DFT results

According to G₀W₀@r²SCAN + r²SCAN relaxation energies, the F interstitial (F$_\text{i}$) in alpha-Al$_2$O$_3$ (remark: a lower state may be missing; the host's gap may be too narrow; the carriers probably lie mostly on the host's atoms; not converged with the cell's size; not checked against measurements) has a (+2/+1) thermodynamic transition level above the valence band edge of 0.93 eV and a (+1/-1) thermodynamic transition level above the valence band edge of 3.05 eV.
At the hybrid DFT (HSE06) level, the H-H pair (H$_\text{i}$–H$_\text{i}$) in monoclinic HfO$_2$ (in its lowest form at each charge) (remark: the pair may not be bound; not checked against measurements) shows a (+2/0) thermodynamic transition level above the valence band edge of 3.46 eV, a pressure derivative of the (+2/0) level position above the valence-band maximum of 4 meV/GPa and a pressure coefficient of E$_C$ − ε(+2/0) of -4 meV/GPa.
According to r²SCAN+rVV10, free-standing 2H-MoS$_2$ monolayer with Re at the Mo site (remark: depends on the cell's size; such values missed their lab check) has a (+1/0) thermodynamic transition level above the valence band edge of 1.24 eV, a (+1/0) thermodynamic transition level below the conduction band edge of 0.53 eV and an ε(+1/0) − E$_{vac}$ of -4.92 eV.
According to hybrid DFT (HSE06), Ta substituting for Y (Ta$_\text{Y}$) in C-type Y$_2$O$_3$ (on the 24d site with 6 O neighbours at a mean 2.28 Å) (remark: spin-orbit coupling matters here, and is left out; less sure for a partly filled d or f shell; a charge may not be stable; the host's gap may be too narrow) has a (+2/+1) thermodynamic transition level above the valence band edge of 4.65 eV, a (+2/+1) thermodynamic transition level below the conduction band edge of 1.00 eV, a (+1/0) thermodynamic transition level above the valence band edge of 4.66 eV and a (+1/0) thermodynamic transition level below the conduction band edge of 0.99 eV.
According to HSE06 (relaxed in HSE06), low-density amorphous InGaZnO$_4$ (mass density 5.24 g/cm³) containing an O_i defect (at a site where it rests at charge 0 as a peroxide ion, with O bonded to Ga at 1.93 Å, Zn at 2.25 Å, In at 2.48 Å, and O bonded to Zn at 2.11 Å, In at 2.15 Å, Zn at 2.38 Å) (remark: a learned potential made the glass; not checked against measurements, and a related check on crystals missed; one site in one model) has a (0/-2) thermodynamic transition level above the valence band edge of 1.54 eV.
At the DD-RSH-CAM level, Se substituting for O (Se$_\text{O}$) in alpha-quartz SiO$_2$ [P3$_2$21] (remark: the carriers may be the host's own; the host's gap may be too wide) shows a (0/-2) thermodynamic transition level above the valence band edge of 10.04 eV and a (0/-2) thermodynamic transition level below the conduction band edge of 0.88 eV.
According to r²SCAN with HSE06 band edges + a polaron self-interaction correction, Mg substituting for Al (Mg$_\text{Al}$) in B3 AlAs (remark: may be too deep; this method missed its lab check) has a (0/-1) thermodynamic transition level above the valence band edge of 0.30 eV and a (0/-1) thermodynamic transition level below the conduction band edge of 1.79 eV.
At the r²SCAN+rVV10 level, isolated ruthenium adatom on an unsupported 2H-WSe$_2$ monolayer (remark: the same atoms are lower as another defect; such values missed their lab check) shows a (+1/0) thermodynamic transition level above the valence band edge of 0.31 eV, a (+1/0) thermodynamic transition level below the conduction band edge of 1.39 eV, an ε(+1/0) − E$_{vac}$ of -5.03 eV, a (0/-1) thermodynamic transition level above the valence band edge of 1.55 eV, a (0/-1) thermodynamic transition level below the conduction band edge of 0.15 eV and an ε(0/-1) − E$_{vac}$ of -3.79 eV.
According to r²SCAN with HSE06 band edges, the Si interstitial (Si$_\text{i}$) in orthorhombic HfZrO$_4$ [Cmmm] (remark: a lower state may be missing; the host's gap may be too narrow) has a (+2/-2) thermodynamic transition level above the valence band edge of 4.47 eV, a (+2/-2) thermodynamic transition level below the conduction band edge of 0.83 eV, a (-2/-4) thermodynamic transition level above the valence band edge of 4.54 eV and a (-2/-4) thermodynamic transition level below the conduction band edge of 0.75 eV.
At the r²SCAN+rVV10 level, Sn_W–V_S complex in free-standing monolayer 2H-WS$_2$ (remark: such values missed their lab check) shows a (-1/-2) thermodynamic transition level above the valence band edge of 2.10 eV, a (-1/-2) thermodynamic transition level below the conduction band edge of -0.13 eV and an ε(-1/-2) − E$_{vac}$ of -3.85 eV.
At the hybrid DFT (HSE06) level, C substituting for O (C$_\text{O}$) in beta-Ga$_2$O$_3$ [C2/m] (on the O site with 3 Ga neighbours at a mean 1.87 Å, net spin 1 μB at charge +5 and 0 μB at charge +4) (remark: it has rearranged away from the named sites; the same atoms are lower as another defect; an unsure charge correction) shows a (+5/+4) thermodynamic transition level above the valence band edge of 0.54 eV and a (+5/+4) thermodynamic transition level below the conduction band edge of 3.67 eV.
At the hybrid DFT (HSE06) level, O$_2$ incorporated substitutionally on the selenium sublattice of a free-standing GaSe monolayer (remark: depends on the cell's size; such values missed their lab check) shows a (0/-1) thermodynamic transition level above the valence band edge of 2.91 eV, a (0/-1) thermodynamic transition level below the conduction band edge of -0.06 eV and an ε(0/-1) − E$_{vac}$ of -3.40 eV.
At the DD-r²SCAN level, a substitutional W dopant (W$_\text{C}$) in cubic diamond (C) (in its lowest form at each charge) shows a (0/-1) thermodynamic transition level above the valence band edge of 4.48 eV, a pressure derivative of the (0/-1) level position above the valence-band maximum of 2 meV/GPa and a pressure coefficient of E$_C$ − ε(0/-1) of 4 meV/GPa.
According to dielectric-dependent range-separated hybrid r²SCAN, Au on Pt's site in free-standing monolayer 1T-PtSe2 (remark: such values missed their lab check) has a (+1/0) thermodynamic transition level above the valence band edge of 0.83 eV, a (+1/0) thermodynamic transition level below the conduction band edge of 1.65 eV, an ε(+1/0) − E$_{vac}$ of -5.62 eV, a (0/-1) thermodynamic transition level above the valence band edge of 1.71 eV, a (0/-1) thermodynamic transition level below the conduction band edge of 0.77 eV and an ε(0/-1) − E$_{vac}$ of -4.74 eV.
At the hybrid DFT (HSE06) level, a complex of two neighboring same-plane Se vacancies in a suspended monolayer of puckered SnSe (remark: one charge is never the lowest in HSE06 (negative U); such values missed their lab check) shows a (0/-1) thermodynamic transition level above the valence band edge of 1.21 eV, a (0/-1) thermodynamic transition level below the conduction band edge of 0.39 eV and an ε(0/-1) − E$_{vac}$ of -3.56 eV.
At the G₀W₀@r²SCAN + r²SCAN relaxation energies level, the Au interstitial (Au$_\text{i}$) in CuAu-ordered GaAlAs$_2$ (an ordered alloy) (remark: a lower state may be missing; spin-orbit coupling matters here, and is left out; less sure for a partly filled d or f shell; not converged with the cell's size; not checked against measurements) shows a (+1/-1) thermodynamic transition level above the valence band edge of 1.39 eV.